{"compound": "KNiPaTe₃", "space_group": "#11", "method": "HSE06", "calculated energy gap [eV]": 0.8}